HSE predicts that TiHf$_2$S$_3$Se$_3$ [#146] (remark: doubtful: it includes the strain energy of another functional's geometry) has a formation energy from the elements of -1.53 eV per atom.
GGA-PBEsol predicts that La$_2$FeIr$_4$Ga$_3$ [#115] (remark: not the ground state) has a formation energy from the elements of -0.56 eV per atom.
LAK predicts that Sc$_3$Ga$_3$WO$_{12}$ [#146] (remark: doubtful: it includes the strain energy of another functional's geometry) has a formation energy from the elements of -2.86 eV per atom.
GGA-PBEsol predicts that beta-yttrium fluorosulfide has a formation energy from the elements of -3.01 eV per atom.
vdW-DF-C09 gives Lu$_8$AsP$_3$Sb$_4$ [#139] (remark: doubtful: it includes the strain energy of another functional's geometry) a formation energy from the elements of -1.22 eV per atom.
OFR2 gives Lu2Ge2O7 [P43212] (remark: doubtful: it includes the strain energy of another functional's geometry) a formation energy from the elements of -2.65 eV per atom.
HSE predicts that InCuO [#166] (remark: doubtful: it includes the strain energy of another functional's geometry) has a formation energy from the elements of -0.40 eV per atom.
MACE-MPA-0 (machine-learned potential) gives Hf$_3$ZrN$_2$Te$_2$ [#156] a formation energy from the elements of -1.12 eV per atom.
SCAN predicts that TaW2Sn [Ama2] (remark: doubtful: it includes the strain energy of another functional's geometry) has a formation energy from the elements of 0.17 eV per atom.
DFT-LDA gives Y$_3$CuSe$_6$ [#2] (remark: doubtful: it includes the strain energy of another functional's geometry) a formation energy from the elements of -1.34 eV per atom.
SevenNet-0 (machine-learned potential) predicts that CdIrF$_6$ [#148] has a formation energy from the elements of -1.73 eV per atom.
GGA-PBEsol gives CoAuAl [#216] (remark: not the ground state) a formation energy from the elements of 0.15 eV per atom.
r²SCAN predicts that Ca$_3$PbSe$_4$ [#123] has a formation energy from the elements of -1.90 eV per atom.
HSE predicts that AuGaCl$_4$ [#82] has a formation energy from the elements of -0.84 eV per atom.
DFT-LDA gives Au$_5$NiAs [#123] a formation energy from the elements of 0.15 eV per atom.
r²SCAN predicts that ZnCuHf$_2$O$_6$ [#146] has a formation energy from the elements of -2.67 eV per atom.